First-principles data

Formula; Symmetry; Case; Method; Remark; Result
YSO; #64; (110) face, t_film = 10.2 Å; DFT-LDA; doubtful: it includes the strain energy of another functional's geometry; surface energy γ 1.3 J m-2
Zr3Fe2Cu; #123; -; PET-OMat-S (machine-learned potential); -; incompressibility 129 GPa
super-Cmcm InSb; -; Ni_{In} defect (site 1 of 2), substituted fraction x = 1/12; GGA-PBEsol; doubtful: the cells may differ in a second way, such as a distortion that only some of them made, so their differences needn't come from the stated change; electronic density of states near the Fermi level (within about 0.4 eV) 0.424 states/eV per atom
Ru6Pt; #166; (11-20) face, t_film = 5.4 Å; r²SCAN; -; "average distance from each atom to its closest neighbor 2.525 angstrom; film thickness (nucleus to nucleus) 4.008 angstrom; minimum nearest-neighbour distance 2.465 angstrom"
Be2H3BO5; #1; ultrathin sheet, 2 ML; HSE12s; -; calculated bandgap energy 0.0 eV
Al2BP2As; #156; Si_{Al} defect (site 4 of 4), substituted fraction x = 1/16; MACE-MPA-0 (machine-learned potential); -; ΔE_sub 0.5 eV
Ag4Al3; #12; (100) face, t_film = 11.0 Å; HSE; -; work function 4.4 eV
IrAsTe; Pca21; -; HISS+SOC; -; calculated bandgap energy 1.6 eV
Cr3N; #182; (11-20) face, t_film = 11.5 Å; GGA-PBEsol; -; surface energy γ 3.3 J m-2
Ti7FeIn4N4; #12; near pair; HSE; doubtful: it includes the strain energy of another functional's geometry; E(pair) − E(isolated defects) 0.232 eV
Eu2PI; R-3m; (11-20) surface, 4.3 Å film; GGA-PBEsol; -; VBM depth below vacuum 2.6 eV
La6RuSn2; #189; (10-10) face, t_film = 7.3 Å; HSE; doubtful: it includes the strain energy of another functional's geometry; surface energy γ 0.9 J m-2
Zr5Cu2Al; I4/mmm; (100) surface, 10.7 Å film; BEEF-vdW; doubtful: it includes the strain energy of another functional's geometry; surface energy γ 1.7 J m-2
Ga3PSb2; #156; -; DFT-LDA; -; electronic density of states near the Fermi level (within about 0.4 eV) 0.061 states/eV per atom
SrLa3Zn2; #123; (101) face, t_film = 7.2 Å; GGA-PBEsol; -; surface energy γ 0.9 J m-2
Zr2BiAs; #194; Pb_{Bi} defect, substituted fraction x = 1/8; r2SCAN+SOC; -; electronic density of states near the Fermi level (within about 0.4 eV) 0.417 states/eV per atom
CsO3Br; #160; (11-20) face, t_film = 16.1 Å; r2SCAN+D4; -; surface energy γ 0.3 J m-2
La2IrAg; #166; (11-20) face, t_film = 6.3 Å; vdW-DF-cx; doubtful: the cells may differ in a second way, such as a distortion that only some of them made, so their differences needn't come from the stated change; surface energy γ 1.3 J m-2
Mo2Zn9Al3; #164; Zn_{Mo}× defect, simulation box of 42 atoms; r²SCAN; -; "mean outward relaxation of the nearest neighbours around the defect 0.001 angstrom; displacement d_max of the most displaced host atom 0.082 angstrom"
TiWRu3Co3; P-4m2; Mg substituting for Ti, 1 in 4; HSE; -; electronic density of states near the Fermi level (within about 0.4 eV) 0.668 states/eV per atom
BaSr2TiAl2O9; #164; -; r²SCAN; -; calculated bandgap energy 0.0 eV
BiIn3Sb2Te9; P1; -; r2SCAN+D3(BJ); -; "lattice parameter a 4.280 angstrom; unit-cell parameter b 10.58 angstrom; c lattice constant 11.30 angstrom"
La3AgSnSe7; P63; -; M08-SO; -; "calculated largest Eg near the Fermi energy 4.212 eV; calculated energy separation between the highest filled and lowest empty states 4.212 eV"
Ti3CN2; #129; V_{Ti}× defect (next to 6 N), 48-atom supercell, referenced to the pure elements; HSE; doubtful: it includes the strain energy of another functional's geometry; E_form 3.4 eV